First-principles data

Task: estimate the BEEF-vdW result for a (010)-oriented surface of Cu-In compound CuIn3 (P21/m, monoclinic) (7.9 Å thick layer).
Answer: work function 4.04 eV

Q: What does OFR2 give for Ca2ZrPt3Ge4 (calcium zirconium platinum germanide) (P-4m2, tetragonal)?
A: The density of states within about 0.4 eV of the Fermi level is 0.445 states/eV per atom.

Q: What does GGA-PBEsol give for a (001)-oriented MnP-type RhSb surface (9.5 Å thick layer)?
A: The surface energy is 1.18 J/m2.

Q: What does r²SCAN give for a (11-20)-oriented surface of Mn-Cu-Al compound MnCu3Al6 (P3m1, trigonal) (6.1 Å thick layer)?
A: The largest spin moment on one atom is 3.797 μB.

Q: What does HSE give for a (110)-oriented surface of Ba2Ir3O8 (barium iridium oxide) (C2/m, monoclinic) (16.7 Å thick layer) (remark: doubtful: it includes the strain energy of another functional's geometry)?
A: The surface energy is 0.75 J/m2.

Q: What does HSE give for a (11-20)-oriented surface of In-Sn-Bi compound InSnBi (P3m1, trigonal) (3.4 Å thick layer)?
A: The work function is 4.11 eV.

Task: estimate the r²SCAN result for a neutral copper-site vacancy in IrCuGeS4 (Imma, orthorhombic) (periodic cell with 28 atoms).
Answer: theoretical widest gap near the Fermi level 0.929 eV and theoretical gap between filled and empty levels 0.000 eV

Q: What does GGA-PBEsol give for a (110)-oriented surface of Rb2RhCo2S4 (rubidium rhodium cobalt sulfide) (Fmmm, orthorhombic) (4.9 Å thick layer)?
A: The magnetic moment is 0.56 μB/atom.

Q: What does HSE give for the (11-20) surface of KZnSb (P-6m2) (9.0 Å film)?
A: The surface energy is 0.43 J/m2.

In the lab, Bi2CuO4 (P4/ncc) shows a band gap of 1.8 eV (p-type).
Task: estimate the HSE result for Pt substituting for Cu in Bi2CuO4 (P4/ncc) (1 in 4) (remark: not the ground state).
Answer: theoretical widest gap near the Fermi level 2.318 eV, theoretical gap between filled and empty levels 2.318 eV, net spin moment of the cell 3 μB and largest spin moment on one atom 0.738 μB

Task: estimate the TM result for the Ni-Sn compound NiSn2 (Fm-3m, cubic).
Answer: volume 19.6 Å³/atom

Task: estimate the r2SCAN+D4 result for a (11-20)-oriented surface of LiO (lithium oxide) (P-6m2, hexagonal) (6.2 Å thick layer).
Answer: ionization potential 3.95 eV

Task: estimate the r²SCAN result for InGaSe2 (indium gallium selenide) (P-1, triclinic).
Answer: volume 27.8 Å³/atom

Task: estimate the PET-OMat-S (machine-learned potential) result for substitutional vanadium on the tantalum site in HfTaSnSe6 (hafnium tantalum tin selenide) (P3m1, trigonal) (1/4 substitution) (remark: doubtful: it includes the strain energy of another functional's geometry).
Answer: substitution energy 0.13 eV

Q: What does HSE give for the (010) surface of Y2SSe2 (Immm) (5.6 Å film)?
A: The mean distance to the nearest neighbour is 2.735 Å, the distance between the film's outermost nuclei is 3.153 Å and the shortest distance between two atoms is 2.722 Å.

Task: estimate the HSE result for a (110)-oriented surface of YAlC (yttrium aluminum carbide) (Cmcm, orthorhombic) (9.7 Å thick layer).
Answer: theoretical band gap 0.00 eV

Q: What does r2SCAN+D4 give for a (010)-oriented surface of Ba2AuN2 (barium gold nitride) (C2/c, monoclinic) (8.5 Å thick layer)?
A: The electron affinity is 1.76 eV.

Task: estimate the r²SCAN result for Mg3Cd2Zn3Se8 (Pm).
Answer: lattice constant a 7.211 Å, lattice constant b 4.154 Å and lattice constant c 13.84 Å

Task: estimate the HSE result for the (110) surface of Ba2Ta2O7 (C2/m) (12.4 Å film).
Answer: electron affinity 1.68 eV

Q: What does SevenNet-0 (machine-learned potential) give for neutral interstitial tungsten in V2WMoS8 (vanadium tungsten molybdenum sulfide) (P-6m2, hexagonal) (36-atom supercell, elemental reference states) (remark: doubtful: it includes the strain energy of another functional's geometry)?
A: The formation energy is 1.42 eV.

Task: estimate the GGA-PBEsol result for Pd5Cd (C2/m).
Answer: elastic Debye temperature 294.3 K

Task: estimate the r2SCAN+SOC result for a neutral H interstitial in TaWIr6 (P-6m2) (24-atom cell).
Answer: density of states within about 0.4 eV of the Fermi level 0.439 states/eV per atom

Q: What does TM give for a (110)-oriented surface of Ti-W-Ni compound Ti2WNi (P4/mmm, tetragonal) (10.9 Å thick layer) (remark: doubtful: it includes the strain energy of another functional's geometry)?
A: The surface energy is 2.75 J/m2.

Task: estimate the EAM (force field) result for the Ag-Cu compound Ag7Cu (P4/mmm, tetragonal).
Answer: lowest optical phonon at the zone centre (negative if imaginary) 43.33 cm⁻¹